With scalar-relativistic r2SCAN, we obtain for a free pair of neutral arsenic and thallium atoms (lowest potential curve found, separated-atom asymptote set to zero) (remark: not checked against measurements; lacks spin-orbit coupling, which matters here) an interaction energy ΔE$_{int}$ at 1.1 Å of 139.1 eV, an interaction energy ΔE$_{int}$ at 1.2 Å of 87.82 eV, an interaction energy ΔE$_{int}$ at 1.3 Å of 55.91 eV, an interaction energy ΔE$_{int}$ at 1.4 Å of 35.67 eV, an interaction energy ΔE$_{int}$ at 1.5 Å of 22.61 eV and an interaction energy ΔE$_{int}$ at 1.6 Å of 14.11 eV.

Calculations on an isolated pair of neutral Ru and Tl atoms (lowest electronic state found, relative to the separate atoms) with scalar-relativistic LDA (remark: not checked against measurements) yield an interaction energy ΔE$_{int}$ at 0.9 Å of 453.5 eV and an interaction energy ΔE$_{int}$ at 1 Å of 284.0 eV.

Calculations on an isolated pair of neutral Br and Tc atoms (lowest electronic state found, relative to the separate atoms) with scalar-relativistic Hartree-Fock (remark: not checked against measurements) yield an interaction energy ΔE$_{int}$ at 0.7 Å of 721.7 eV, an interaction energy ΔE$_{int}$ at 0.8 Å of 451.6 eV, an interaction energy ΔE$_{int}$ at 0.9 Å of 289.6 eV, an interaction energy ΔE$_{int}$ at 1 Å of 187.4 eV, an interaction energy ΔE$_{int}$ at 1.1 Å of 121.6 eV and an interaction energy ΔE$_{int}$ at 1.2 Å of 79.55 eV.

With scalar-relativistic PBE0, we obtain for a free pair of neutral cobalt and iridium atoms (lowest potential curve found, separated-atom asymptote set to zero) (remark: not checked against measurements; lacks spin-orbit coupling, which matters here) an interaction energy ΔE$_{int}$ at 1 Å of 139.7 eV, an interaction energy ΔE$_{int}$ at 1.1 Å of 83.10 eV, an interaction energy ΔE$_{int}$ at 1.2 Å of 49.40 eV, an interaction energy ΔE$_{int}$ at 1.3 Å of 29.10 eV, an interaction energy ΔE$_{int}$ at 1.4 Å of 16.77 eV and an interaction energy ΔE$_{int}$ at 1.5 Å of 9.147 eV.

With scalar-relativistic PBE0, we obtain for a free pair of neutral zinc and technetium atoms (lowest potential curve found, separated-atom asymptote set to zero) (remark: not checked against measurements) an interaction energy ΔE$_{int}$ at 0.7 Å of 583.7 eV, an interaction energy ΔE$_{int}$ at 0.8 Å of 342.1 eV, an interaction energy ΔE$_{int}$ at 0.9 Å of 210.5 eV, an interaction energy ΔE$_{int}$ at 1 Å of 133.1 eV, an interaction energy ΔE$_{int}$ at 1.1 Å of 85.28 eV and an interaction energy ΔE$_{int}$ at 1.2 Å of 55.15 eV.

Calculations on an isolated pair of neutral Al and La atoms (lowest electronic state found, relative to the separate atoms) with scalar-relativistic LDA (remark: not checked against measurements) yield an interaction energy ΔE$_{int}$ at 2 Å of 0.705 eV, an interaction energy ΔE$_{int}$ at 2.2 Å of -0.989 eV and an interaction energy ΔE$_{int}$ at 2.4 Å of -1.735 eV.

With scalar-relativistic PBE0, we obtain for a free pair of neutral silicon and arsenic atoms (lowest potential curve found, separated-atom asymptote set to zero) (remark: not checked against measurements) an interaction energy ΔE$_{int}$ at 1.1 Å of 49.24 eV, an interaction energy ΔE$_{int}$ at 1.2 Å of 32.10 eV, an interaction energy ΔE$_{int}$ at 1.3 Å of 20.13 eV, an interaction energy ΔE$_{int}$ at 1.4 Å of 11.74 eV, an interaction energy ΔE$_{int}$ at 1.5 Å of 5.963 eV and an interaction energy ΔE$_{int}$ at 1.6 Å of 2.099 eV.

Calculations on a free pair of neutral potassium and rhodium atoms (lowest potential curve found, separated-atom asymptote set to zero) with scalar-relativistic ωB97M-V (remark: not checked against measurements) yield an interaction energy ΔE$_{int}$ at 0.25 Å of 9007.4 eV, an interaction energy ΔE$_{int}$ at 0.3 Å of 5999.2 eV, an interaction energy ΔE$_{int}$ at 0.35 Å of 4105.3 eV, an interaction energy ΔE$_{int}$ at 0.4 Å of 2853.6 eV, an interaction energy ΔE$_{int}$ at 0.45 Å of 2051.3 eV and an interaction energy ΔE$_{int}$ at 0.5 Å of 1513.9 eV.

Calculations on a free pair of neutral cadmium and platinum atoms (lowest potential curve found, separated-atom asymptote set to zero) with scalar-relativistic r2SCAN (remark: not checked against measurements; lacks spin-orbit coupling, which matters here) yield an interaction energy ΔE$_{int}$ at 1.8 Å of 6.889 eV, an interaction energy ΔE$_{int}$ at 2 Å of 1.337 eV, an interaction energy ΔE$_{int}$ at 2.2 Å of -0.715 eV and an interaction energy ΔE$_{int}$ at 2.4 Å of -1.286 eV.

Calculations on a free pair of neutral fluorine and nickel atoms (lowest potential curve found, separated-atom asymptote set to zero) with scalar-relativistic r2SCAN (remark: not checked against measurements) yield an interaction energy ΔE$_{int}$ at 0.4 Å of 967.2 eV, an interaction energy ΔE$_{int}$ at 0.45 Å of 670.6 eV, an interaction energy ΔE$_{int}$ at 0.5 Å of 474.8 eV, an interaction energy ΔE$_{int}$ at 0.6 Å of 253.6 eV, an interaction energy ΔE$_{int}$ at 0.7 Å of 144.8 eV and an interaction energy ΔE$_{int}$ at 0.8 Å of 85.76 eV.

With scalar-relativistic ωB97M-V, we obtain for a free pair of neutral beryllium and boron atoms (lowest potential curve found, separated-atom asymptote set to zero) (remark: not checked against measurements) an interaction energy ΔE$_{int}$ at 0.6 Å of 47.22 eV, an interaction energy ΔE$_{int}$ at 0.7 Å of 32.05 eV, an interaction energy ΔE$_{int}$ at 0.8 Å of 22.52 eV, an interaction energy ΔE$_{int}$ at 0.9 Å of 15.70 eV, an interaction energy ΔE$_{int}$ at 1 Å of 10.63 eV and an interaction energy ΔE$_{int}$ at 1.1 Å of 7.003 eV.

Calculations on an isolated pair of neutral V and Bi atoms (lowest electronic state found, relative to the separate atoms) with scalar-relativistic MP2 (remark: not checked against measurements) yield an interaction energy ΔE$_{int}$ at 0.45 Å of 3427.9 eV, an interaction energy ΔE$_{int}$ at 0.5 Å of 2500.6 eV, an interaction energy ΔE$_{int}$ at 0.6 Å of 1383.3 eV, an interaction energy ΔE$_{int}$ at 0.7 Å of 790.9 eV, an interaction energy ΔE$_{int}$ at 0.8 Å of 476.1 eV and an interaction energy ΔE$_{int}$ at 0.9 Å of 301.1 eV.

With scalar-relativistic MP2, we obtain for a free pair of neutral chromium and ruthenium atoms (lowest potential curve found, separated-atom asymptote set to zero) (remark: not checked against measurements; far from CCSD(T), as second order isn't enough) an interaction energy ΔE$_{int}$ at 1.2 Å of 28.41 eV.

With scalar-relativistic ωB97M-V, we obtain for a free pair of neutral zinc and iridium atoms (lowest potential curve found, separated-atom asymptote set to zero) (remark: not checked against measurements) an interaction energy ΔE$_{int}$ at 0.8 Å of 455.2 eV and an interaction energy ΔE$_{int}$ at 0.9 Å of 273.5 eV.

Calculations on an isolated pair of neutral Co and Zr atoms (lowest electronic state found, relative to the separate atoms) with scalar-relativistic ωB97M-V (remark: not checked against measurements) yield an interaction energy ΔE$_{int}$ at 0.25 Å of 10952.4 eV, an interaction energy ΔE$_{int}$ at 0.3 Å of 7139.2 eV, an interaction energy ΔE$_{int}$ at 0.35 Å of 4750.9 eV, an interaction energy ΔE$_{int}$ at 0.4 Å of 3309.2 eV, an interaction energy ΔE$_{int}$ at 0.45 Å of 2368.1 eV and an interaction energy ΔE$_{int}$ at 0.5 Å of 1725.5 eV.

With scalar-relativistic PBE0, we obtain for a free pair of neutral hafnium and iridium atoms (lowest potential curve found, separated-atom asymptote set to zero) (remark: not checked against measurements) an interaction energy ΔE$_{int}$ at 1 Å of 270.8 eV.

With scalar-relativistic r2SCAN, we obtain for a free pair of neutral bromine and strontium atoms (lowest potential curve found, separated-atom asymptote set to zero) (remark: not checked against measurements) an interaction energy ΔE$_{int}$ at 2.2 Å of -2.146 eV and an interaction energy ΔE$_{int}$ at 2.4 Å of -3.574 eV.

With scalar-relativistic MP2, we obtain for a free pair of neutral niobium and tungsten atoms (lowest potential curve found, separated-atom asymptote set to zero) (remark: not checked against measurements) an interaction energy ΔE$_{int}$ at 0.4 Å of 6983.6 eV, an interaction energy ΔE$_{int}$ at 0.45 Å of 4893.6 eV, an interaction energy ΔE$_{int}$ at 0.5 Å of 3443.3 eV, an interaction energy ΔE$_{int}$ at 0.6 Å of 1810.5 eV, an interaction energy ΔE$_{int}$ at 0.7 Å of 1028.8 eV and an interaction energy ΔE$_{int}$ at 0.8 Å of 604.2 eV.

Calculations on a free pair of neutral titanium and selenium atoms (lowest potential curve found, separated-atom asymptote set to zero) with scalar-relativistic CCSD(T) (remark: not checked against measurements; less sure, as one determinant describes the pair poorly) yield an interaction energy ΔE$_{int}$ at 1.1 Å of 73.14 eV.

Calculations on a free pair of neutral calcium and thallium atoms (lowest potential curve found, separated-atom asymptote set to zero) with scalar-relativistic LDA (remark: not checked against measurements; lacks spin-orbit coupling, which matters here) yield an interaction energy ΔE$_{int}$ at 1.6 Å of 18.10 eV, an interaction energy ΔE$_{int}$ at 1.8 Å of 8.560 eV, an interaction energy ΔE$_{int}$ at 2 Å of 3.790 eV, an interaction energy ΔE$_{int}$ at 2.2 Å of 1.373 eV, an interaction energy ΔE$_{int}$ at 2.4 Å of 0.194 eV and an interaction energy ΔE$_{int}$ at 2.6 Å of -0.393 eV.

With scalar-relativistic LDA, we obtain for a free pair of neutral zirconium and cesium atoms (lowest potential curve found, separated-atom asymptote set to zero) (remark: not checked against measurements) an interaction energy ΔE$_{int}$ at 2.4 Å of -0.051 eV, an interaction energy ΔE$_{int}$ at 2.6 Å of -0.668 eV, an interaction energy ΔE$_{int}$ at 2.8 Å of -0.958 eV and an interaction energy ΔE$_{int}$ at 3 Å of -1.133 eV.

Calculations on a free pair of neutral nickel and hafnium atoms (lowest potential curve found, separated-atom asymptote set to zero) with scalar-relativistic PBE0 (remark: not checked against measurements) yield an interaction energy ΔE$_{int}$ at 0.7 Å of 696.1 eV, an interaction energy ΔE$_{int}$ at 0.8 Å of 384.8 eV and an interaction energy ΔE$_{int}$ at 0.9 Å of 220.4 eV.

Calculations on a free pair of neutral nickel and ruthenium atoms (lowest potential curve found, separated-atom asymptote set to zero) with scalar-relativistic Hartree-Fock (remark: not checked against measurements) yield an interaction energy ΔE$_{int}$ at 1.3 Å of 31.11 eV, an interaction energy ΔE$_{int}$ at 1.4 Å of 21.57 eV, an interaction energy ΔE$_{int}$ at 1.5 Å of 15.15 eV, an interaction energy ΔE$_{int}$ at 1.6 Å of 10.51 eV, an interaction energy ΔE$_{int}$ at 1.8 Å of 5.109 eV and an interaction energy ΔE$_{int}$ at 2 Å of 2.427 eV.

With scalar-relativistic Hartree-Fock, we obtain for an isolated pair of neutral I and Hg atoms (lowest electronic state found, relative to the separate atoms) (remark: not checked against measurements) an interaction energy ΔE$_{int}$ at 2.6 Å of -0.225 eV.

With scalar-relativistic MP2, we obtain for a free pair of neutral scandium and mercury atoms (lowest potential curve found, separated-atom asymptote set to zero) (remark: not checked against measurements) an interaction energy ΔE$_{int}$ at 1.8 Å of 8.339 eV, an interaction energy ΔE$_{int}$ at 2 Å of 4.213 eV, an interaction energy ΔE$_{int}$ at 2.2 Å of 2.144 eV, an interaction energy ΔE$_{int}$ at 2.4 Å of 1.023 eV, an interaction energy ΔE$_{int}$ at 2.6 Å of 0.358 eV and an interaction energy ΔE$_{int}$ at 2.8 Å of 0.072 eV.

With scalar-relativistic MP2, we obtain for an isolated pair of neutral Ti and Pd atoms (lowest electronic state found, relative to the separate atoms) (remark: not checked against measurements; far from CCSD(T), as second order isn't enough) an interaction energy ΔE$_{int}$ at 1.4 Å of 12.32 eV.

Calculations on a free pair of neutral calcium and tungsten atoms (lowest potential curve found, separated-atom asymptote set to zero) with scalar-relativistic PBE0 (remark: not checked against measurements; lacks spin-orbit coupling, which matters here) yield an interaction energy ΔE$_{int}$ at 1.6 Å of 9.565 eV, an interaction energy ΔE$_{int}$ at 1.8 Å of 3.973 eV, an interaction energy ΔE$_{int}$ at 2 Å of 1.793 eV, an interaction energy ΔE$_{int}$ at 2.2 Å of 0.695 eV, an interaction energy ΔE$_{int}$ at 2.4 Å of -0.102 eV and an interaction energy ΔE$_{int}$ at 2.6 Å of -0.711 eV.

With scalar-relativistic LDA, we obtain for a free pair of neutral magnesium and osmium atoms (lowest potential curve found, separated-atom asymptote set to zero) (remark: not checked against measurements; lacks spin-orbit coupling, which matters here) an interaction energy ΔE$_{int}$ at 1.5 Å of 11.29 eV, an interaction energy ΔE$_{int}$ at 1.6 Å of 7.075 eV, an interaction energy ΔE$_{int}$ at 1.8 Å of 1.955 eV, an interaction energy ΔE$_{int}$ at 2 Å of 0.075 eV, an interaction energy ΔE$_{int}$ at 2.2 Å of -1.082 eV and an interaction energy ΔE$_{int}$ at 2.4 Å of -1.450 eV.

With scalar-relativistic LDA, we obtain for a free pair of neutral sodium and xenon atoms (lowest potential curve found, separated-atom asymptote set to zero) (remark: not checked against measurements) an interaction energy ΔE$_{int}$ at 2 Å of 3.647 eV, an interaction energy ΔE$_{int}$ at 2.2 Å of 1.820 eV, an interaction energy ΔE$_{int}$ at 2.4 Å of 0.895 eV, an interaction energy ΔE$_{int}$ at 2.6 Å of 0.432 eV, an interaction energy ΔE$_{int}$ at 2.8 Å of 0.198 eV and an interaction energy ΔE$_{int}$ at 3 Å of 0.078 eV.

With scalar-relativistic r2SCAN, we obtain for a free pair of neutral magnesium and vanadium atoms (lowest potential curve found, separated-atom asymptote set to zero) (remark: not checked against measurements) an interaction energy ΔE$_{int}$ at 0.15 Å of 9673.7 eV, an interaction energy ΔE$_{int}$ at 0.2 Å of 5524.6 eV, an interaction energy ΔE$_{int}$ at 0.25 Å of 3471.8 eV, an interaction energy ΔE$_{int}$ at 0.3 Å of 2360.1 eV, an interaction energy ΔE$_{int}$ at 0.35 Å of 1657.3 eV and an interaction energy ΔE$_{int}$ at 0.4 Å of 1154.3 eV.

With scalar-relativistic Hartree-Fock, we obtain for a free pair of neutral gallium and bismuth atoms (lowest potential curve found, separated-atom asymptote set to zero) (remark: not checked against measurements; lacks spin-orbit coupling, which matters here) an interaction energy ΔE$_{int}$ at 1.8 Å of 7.784 eV, an interaction energy ΔE$_{int}$ at 2 Å of 3.317 eV, an interaction energy ΔE$_{int}$ at 2.2 Å of 1.135 eV and an interaction energy ΔE$_{int}$ at 2.4 Å of 0.229 eV.

With scalar-relativistic LDA, we obtain for a free pair of neutral germanium and xenon atoms (lowest potential curve found, separated-atom asymptote set to zero) (remark: not checked against measurements) an interaction energy ΔE$_{int}$ at 0.7 Å of 829.8 eV, an interaction energy ΔE$_{int}$ at 0.8 Å of 504.3 eV, an interaction energy ΔE$_{int}$ at 0.9 Å of 310.6 eV, an interaction energy ΔE$_{int}$ at 1 Å of 197.7 eV, an interaction energy ΔE$_{int}$ at 1.1 Å of 130.4 eV and an interaction energy ΔE$_{int}$ at 1.2 Å of 88.25 eV.